formula & symmetry & method & remark & result & measured \\
\hline
Nb$_2$FeBa$_3$O$_9$ & P$\bar{3}$m1 & HSE & without scattering by spins, k-mesh untested & κ$_{ph}$(300 K) along a from HSE06 Boltzmann transport calculations 3.78 W/(m K); lattice contribution to the thermal conductivity along b at 300 K (Boltzmann transport, HSE06 hybrid functional) 3.80 W/(m K); BTE-predicted c-direction phonon thermal conductivity κ$_{ph}$ at 300 K in HSE06 3.44 W/(m K); κ$_L$,avg (300 K, isotopically pure, BTE, HSE06) 3.69 W/(m K); maximum directional lattice thermal conductivity κ$_{lat}$ at T = 300 K (BTE with HSE06 force constants) 3.92 W/(m K) & - \\
InZn$_2$AgTe$_4$ & I$\bar{4}$2m & HSE & - & κ$_{ph}$(300 K) along a from HSE06 Boltzmann transport calculations 4.30 W/(m K); lattice contribution to the thermal conductivity along b at 300 K (Boltzmann transport, HSE06 hybrid functional) 4.30 W/(m K); BTE-predicted c-direction phonon thermal conductivity κ$_{ph}$ at 300 K in HSE06 4.23 W/(m K); phonon mean-free-path at a normalised accumulated thermal conductivity of 0.5 at 300 K (Peierls–Boltzmann equation, HSE06) 129.5 nm; κ$_L$,avg (300 K, isotopically pure, BTE, HSE06) 4.32 W/(m K); 4ph share of the total scattering rate of heat-carrying phonons at 300 K (HSE06 phonon BTE) 19.4 % & - \\
Cr$_2$BaO$_4$ & Pmmn & HSE & without scattering by spins & κ$_{ph}$(300 K) along a from HSE06 Boltzmann transport calculations 19.02 W/(m K); lattice contribution to the thermal conductivity along b at 300 K (Boltzmann transport, HSE06 hybrid functional) 7.86 W/(m K); BTE-predicted c-direction phonon thermal conductivity κ$_{ph}$ at 300 K in HSE06 20.31 W/(m K); κ$_L$,avg (300 K, isotopically pure, BTE, HSE06) 16.12 W/(m K); maximum directional lattice thermal conductivity κ$_{lat}$ at T = 300 K (BTE with HSE06 force constants) 20.31 W/(m K) & - \\
Ga$_3$CuAs$_2$Se$_2$ & P$\bar{4}$m2 & HSE & - & κ$_{ph}$(300 K) along a from HSE06 Boltzmann transport calculations 11.57 W/(m K); lattice contribution to the thermal conductivity along b at 300 K (Boltzmann transport, HSE06 hybrid functional) 11.57 W/(m K); BTE-predicted c-direction phonon thermal conductivity κ$_{ph}$ at 300 K in HSE06 6.09 W/(m K); phonon mean-free-path at a normalised accumulated thermal conductivity of 0.5 at 300 K (Peierls–Boltzmann equation, HSE06) 151.5 nm; κ$_L$,avg (300 K, isotopically pure, BTE, HSE06) 9.87 W/(m K); 4ph share of the total scattering rate of heat-carrying phonons at 300 K (HSE06 phonon BTE) 12.1 % & - \\
ZnCd$_2$Se$_2$S & Cmc2$_1$ & HSE & - & κ$_{ph}$(300 K) along a from HSE06 Boltzmann transport calculations 5.89 W/(m K); lattice contribution to the thermal conductivity along b at 300 K (Boltzmann transport, HSE06 hybrid functional) 6.32 W/(m K); BTE-predicted c-direction phonon thermal conductivity κ$_{ph}$ at 300 K in HSE06 6.43 W/(m K); phonon mean-free-path at a normalised accumulated thermal conductivity of 0.5 at 300 K (Peierls–Boltzmann equation, HSE06) 283.5 nm; κ$_L$,avg (300 K, isotopically pure, BTE, HSE06) 6.31 W/(m K); 4ph share of the total scattering rate of heat-carrying phonons at 300 K (HSE06 phonon BTE) 17.4 % & - \\
AgCuCdSnSe4 & I-4 & HSE & - & κ$_{ph}$(300 K) along a from HSE06 Boltzmann transport calculations 2.05 W/(m K); lattice contribution to the thermal conductivity along b at 300 K (Boltzmann transport, HSE06 hybrid functional) 2.05 W/(m K); BTE-predicted c-direction phonon thermal conductivity κ$_{ph}$ at 300 K in HSE06 2.12 W/(m K); phonon mean-free-path at a normalised accumulated thermal conductivity of 0.5 at 300 K (Peierls–Boltzmann equation, HSE06) 117.2 nm; κ$_L$,avg (300 K, isotopically pure, BTE, HSE06) 2.09 W/(m K); 4ph share of the total scattering rate of heat-carrying phonons at 300 K (HSE06 phonon BTE) 29.5 % & - \\
Cu2CdSiTeSe3 & Cm & HSE & - & κ$_{ph}$(300 K) along a from HSE06 Boltzmann transport calculations 3.19 W/(m K); lattice contribution to the thermal conductivity along b at 300 K (Boltzmann transport, HSE06 hybrid functional) 3.19 W/(m K); BTE-predicted c-direction phonon thermal conductivity κ$_{ph}$ at 300 K in HSE06 2.89 W/(m K); phonon mean-free-path at a normalised accumulated thermal conductivity of 0.5 at 300 K (Peierls–Boltzmann equation, HSE06) 127.3 nm; κ$_L$,avg (300 K, isotopically pure, BTE, HSE06) 3.13 W/(m K); 4ph share of the total scattering rate of heat-carrying phonons at 300 K (HSE06 phonon BTE) 15.5 % & - \\
Cd$_4$OS$_3$ & P$\bar{4}$3m & HSE & - & κ$_{ph}$(300 K) along a from HSE06 Boltzmann transport calculations 8.14 W/(m K); lattice contribution to the thermal conductivity along b at 300 K (Boltzmann transport, HSE06 hybrid functional) 8.14 W/(m K); BTE-predicted c-direction phonon thermal conductivity κ$_{ph}$ at 300 K in HSE06 8.14 W/(m K); phonon mean-free-path at a normalised accumulated thermal conductivity of 0.5 at 300 K (Peierls–Boltzmann equation, HSE06) 108.9 nm; κ$_L$,avg (300 K, isotopically pure, BTE, HSE06) 8.40 W/(m K); 4ph share of the total scattering rate of heat-carrying phonons at 300 K (HSE06 phonon BTE) 23.5 % & - \\
stannite AZTS & - & HSE & - & κ$_{ph}$(300 K) along a from HSE06 Boltzmann transport calculations 2.23 W/(m K); lattice contribution to the thermal conductivity along b at 300 K (Boltzmann transport, HSE06 hybrid functional) 2.23 W/(m K); BTE-predicted c-direction phonon thermal conductivity κ$_{ph}$ at 300 K in HSE06 1.67 W/(m K); phonon mean-free-path at a normalised accumulated thermal conductivity of 0.5 at 300 K (Peierls–Boltzmann equation, HSE06) 21.1 nm; κ$_L$,avg (300 K, isotopically pure, BTE, HSE06) 2.06 W/(m K); 4ph share of the total scattering rate of heat-carrying phonons at 300 K (HSE06 phonon BTE) 30.6 % & - \\
dimagnesium silicate & Fd$\bar{3}$m & HSE & - & κ$_{ph}$(300 K) along a from HSE06 Boltzmann transport calculations 30.25 W/(m K); lattice contribution to the thermal conductivity along b at 300 K (Boltzmann transport, HSE06 hybrid functional) 30.25 W/(m K); BTE-predicted c-direction phonon thermal conductivity κ$_{ph}$ at 300 K in HSE06 30.25 W/(m K); phonon mean-free-path at a normalised accumulated thermal conductivity of 0.5 at 300 K (Peierls–Boltzmann equation, HSE06) 56.4 nm; κ$_L$,avg (300 K, isotopically pure, BTE, HSE06) 31.30 W/(m K); 4ph share of the total scattering rate of heat-carrying phonons at 300 K (HSE06 phonon BTE) 3.6 % & Mg2SiO4 (forsterite, Pnma): thermal conductivity 5.12 W/(m K), thermal conductivity 3.3 W/(m K) (ceramic) \\
MgCd2ZnTe4 & I-4 & HSE & - & κ$_{ph}$(300 K) along a from HSE06 Boltzmann transport calculations 5.45 W/(m K); lattice contribution to the thermal conductivity along b at 300 K (Boltzmann transport, HSE06 hybrid functional) 5.45 W/(m K); BTE-predicted c-direction phonon thermal conductivity κ$_{ph}$ at 300 K in HSE06 5.24 W/(m K); phonon mean-free-path at a normalised accumulated thermal conductivity of 0.5 at 300 K (Peierls–Boltzmann equation, HSE06) 185.8 nm; κ$_L$,avg (300 K, isotopically pure, BTE, HSE06) 5.47 W/(m K); 4ph share of the total scattering rate of heat-carrying phonons at 300 K (HSE06 phonon BTE) 17.3 % & - \\
K4Hf5O12 & P-3m1 & HSE & - & κ$_{ph}$(300 K) along a from HSE06 Boltzmann transport calculations 5.04 W/(m K); lattice contribution to the thermal conductivity along b at 300 K (Boltzmann transport, HSE06 hybrid functional) 5.04 W/(m K); BTE-predicted c-direction phonon thermal conductivity κ$_{ph}$ at 300 K in HSE06 3.82 W/(m K); phonon mean-free-path at a normalised accumulated thermal conductivity of 0.5 at 300 K (Peierls–Boltzmann equation, HSE06) 29.3 nm; κ$_L$,avg (300 K, isotopically pure, BTE, HSE06) 4.65 W/(m K); 4ph share of the total scattering rate of heat-carrying phonons at 300 K (HSE06 phonon BTE) 8.4 % & - \\
Al$_4$InCuS$_8$ & R3m & HSE & - & κ$_{ph}$(300 K) along a from HSE06 Boltzmann transport calculations 4.10 W/(m K); lattice contribution to the thermal conductivity along b at 300 K (Boltzmann transport, HSE06 hybrid functional) 4.10 W/(m K); BTE-predicted c-direction phonon thermal conductivity κ$_{ph}$ at 300 K in HSE06 4.99 W/(m K); phonon mean-free-path at a normalised accumulated thermal conductivity of 0.5 at 300 K (Peierls–Boltzmann equation, HSE06) 84.3 nm; κ$_L$,avg (300 K, isotopically pure, BTE, HSE06) 4.41 W/(m K); 4ph share of the total scattering rate of heat-carrying phonons at 300 K (HSE06 phonon BTE) 6.2 % & - \\
NaBi2FeO6 & R3 & HSE & without scattering by spins & κ$_{ph}$(300 K) along a from HSE06 Boltzmann transport calculations 3.13 W/(m K); lattice contribution to the thermal conductivity along b at 300 K (Boltzmann transport, HSE06 hybrid functional) 3.13 W/(m K); BTE-predicted c-direction phonon thermal conductivity κ$_{ph}$ at 300 K in HSE06 2.68 W/(m K); κ$_L$,avg (300 K, isotopically pure, BTE, HSE06) 2.98 W/(m K); maximum directional lattice thermal conductivity κ$_{lat}$ at T = 300 K (BTE with HSE06 force constants) 3.13 W/(m K) & - \\
CaHgO2 & R-3m & HSE & - & κ$_{ph}$(300 K) along a from HSE06 Boltzmann transport calculations 11.64 W/(m K); lattice contribution to the thermal conductivity along b at 300 K (Boltzmann transport, HSE06 hybrid functional) 11.64 W/(m K); BTE-predicted c-direction phonon thermal conductivity κ$_{ph}$ at 300 K in HSE06 18.42 W/(m K); phonon mean-free-path at a normalised accumulated thermal conductivity of 0.5 at 300 K (Peierls–Boltzmann equation, HSE06) 49.7 nm; κ$_L$,avg (300 K, isotopically pure, BTE, HSE06) 14.08 W/(m K); 4ph share of the total scattering rate of heat-carrying phonons at 300 K (HSE06 phonon BTE) 6.0 % & - \\
Al$_3$Ru & P4$_2$/mnm & HSE & - & κ$_{ph}$(300 K) along a from HSE06 Boltzmann transport calculations 9.65 W/(m K); lattice contribution to the thermal conductivity along b at 300 K (Boltzmann transport, HSE06 hybrid functional) 9.65 W/(m K); BTE-predicted c-direction phonon thermal conductivity κ$_{ph}$ at 300 K in HSE06 7.50 W/(m K); phonon mean-free-path at a normalised accumulated thermal conductivity of 0.5 at 300 K (Peierls–Boltzmann equation, HSE06) 66.3 nm; κ$_L$,avg (300 K, isotopically pure, BTE, HSE06) 9.06 W/(m K); 4ph share of the total scattering rate of heat-carrying phonons at 300 K (HSE06 phonon BTE) 3.6 % & - \\
grattarolaite (Fe$_3$O$_7$P) & - & HSE & without scattering by spins & κ$_{ph}$(300 K) along a from HSE06 Boltzmann transport calculations 5.21 W/(m K); lattice contribution to the thermal conductivity along b at 300 K (Boltzmann transport, HSE06 hybrid functional) 5.21 W/(m K); BTE-predicted c-direction phonon thermal conductivity κ$_{ph}$ at 300 K in HSE06 5.21 W/(m K); κ$_L$,avg (300 K, isotopically pure, BTE, HSE06) 5.22 W/(m K); maximum directional lattice thermal conductivity κ$_{lat}$ at T = 300 K (BTE with HSE06 force constants) 5.21 W/(m K) & - \\
GaScO$_3$ & R$\bar{3}$ & HSE & - & κ$_{ph}$(300 K) along a from HSE06 Boltzmann transport calculations 10.84 W/(m K); lattice contribution to the thermal conductivity along b at 300 K (Boltzmann transport, HSE06 hybrid functional) 10.84 W/(m K); BTE-predicted c-direction phonon thermal conductivity κ$_{ph}$ at 300 K in HSE06 10.49 W/(m K); phonon mean-free-path at a normalised accumulated thermal conductivity of 0.5 at 300 K (Peierls–Boltzmann equation, HSE06) 52.6 nm; κ$_L$,avg (300 K, isotopically pure, BTE, HSE06) 10.76 W/(m K); 4ph share of the total scattering rate of heat-carrying phonons at 300 K (HSE06 phonon BTE) 4.4 % & - \\
InNaK$_2$Sb$_2$ & Cmce & HSE & - & κ$_{ph}$(300 K) along a from HSE06 Boltzmann transport calculations 1.49 W/(m K); lattice contribution to the thermal conductivity along b at 300 K (Boltzmann transport, HSE06 hybrid functional) 0.68 W/(m K); BTE-predicted c-direction phonon thermal conductivity κ$_{ph}$ at 300 K in HSE06 1.44 W/(m K); phonon mean-free-path at a normalised accumulated thermal conductivity of 0.5 at 300 K (Peierls–Boltzmann equation, HSE06) 21.0 nm; κ$_L$,avg (300 K, isotopically pure, BTE, HSE06) 1.20 W/(m K); 4ph share of the total scattering rate of heat-carrying phonons at 300 K (HSE06 phonon BTE) 8.3 % & - \\
HgMg$_4$Se$_5$ & R3m & HSE & - & κ$_{ph}$(300 K) along a from HSE06 Boltzmann transport calculations 6.48 W/(m K); lattice contribution to the thermal conductivity along b at 300 K (Boltzmann transport, HSE06 hybrid functional) 6.48 W/(m K); BTE-predicted c-direction phonon thermal conductivity κ$_{ph}$ at 300 K in HSE06 1.66 W/(m K); phonon mean-free-path at a normalised accumulated thermal conductivity of 0.5 at 300 K (Peierls–Boltzmann equation, HSE06) 31.4 nm; κ$_L$,avg (300 K, isotopically pure, BTE, HSE06) 5.12 W/(m K); 4ph share of the total scattering rate of heat-carrying phonons at 300 K (HSE06 phonon BTE) 22.0 % & - \\
Al$_3$InP$_4$ & P$\bar{4}$3m & HSE & - & κ$_{ph}$(300 K) along a from HSE06 Boltzmann transport calculations 36.30 W/(m K); lattice contribution to the thermal conductivity along b at 300 K (Boltzmann transport, HSE06 hybrid functional) 36.30 W/(m K); BTE-predicted c-direction phonon thermal conductivity κ$_{ph}$ at 300 K in HSE06 36.30 W/(m K); phonon mean-free-path at a normalised accumulated thermal conductivity of 0.5 at 300 K (Peierls–Boltzmann equation, HSE06) 205.7 nm; κ$_L$,avg (300 K, isotopically pure, BTE, HSE06) 36.42 W/(m K); 4ph share of the total scattering rate of heat-carrying phonons at 300 K (HSE06 phonon BTE) 6.4 % & - \\
GeSe2 & I-42d & HSE & - & κ$_{ph}$(300 K) along a from HSE06 Boltzmann transport calculations 3.59 W/(m K); lattice contribution to the thermal conductivity along b at 300 K (Boltzmann transport, HSE06 hybrid functional) 3.59 W/(m K); BTE-predicted c-direction phonon thermal conductivity κ$_{ph}$ at 300 K in HSE06 4.45 W/(m K); phonon mean-free-path at a normalised accumulated thermal conductivity of 0.5 at 300 K (Peierls–Boltzmann equation, HSE06) 32.1 nm; κ$_L$,avg (300 K, isotopically pure, BTE, HSE06) 4.00 W/(m K); 4ph share of the total scattering rate of heat-carrying phonons at 300 K (HSE06 phonon BTE) 18.3 % & - \\
Sn$_2$Ca$_3$N$_2$ & I4/mmm & HSE & without scattering by electrons; metallic, and in good metals electrons carry most of the heat; the lattice part leaves out scattering by electrons, so may be too high & κ$_{ph}$(300 K) along a from HSE06 Boltzmann transport calculations 4.09 W/(m K); lattice contribution to the thermal conductivity along b at 300 K (Boltzmann transport, HSE06 hybrid functional) 4.09 W/(m K); BTE-predicted c-direction phonon thermal conductivity κ$_{ph}$ at 300 K in HSE06 2.90 W/(m K); κ$_L$,avg (300 K, isotopically pure, BTE, HSE06) 3.76 W/(m K); maximum directional lattice thermal conductivity κ$_{lat}$ at T = 300 K (BTE with HSE06 force constants) 4.09 W/(m K) & - \\
dibismuth tetroxide & C2/c & HSE & - & κ$_{ph}$(300 K) along a from HSE06 Boltzmann transport calculations 4.34 W/(m K); lattice contribution to the thermal conductivity along b at 300 K (Boltzmann transport, HSE06 hybrid functional) 3.62 W/(m K); BTE-predicted c-direction phonon thermal conductivity κ$_{ph}$ at 300 K in HSE06 4.97 W/(m K); phonon mean-free-path at a normalised accumulated thermal conductivity of 0.5 at 300 K (Peierls–Boltzmann equation, HSE06) 21.9 nm; κ$_L$,avg (300 K, isotopically pure, BTE, HSE06) 4.19 W/(m K); 4ph share of the total scattering rate of heat-carrying phonons at 300 K (HSE06 phonon BTE) 10.4 % & - \\